Compound, System, Functional, Ionization energy [eV]
gamma-triphosphorus pentanitride, "(100) slab, 5.2 Å film", WC, 5.39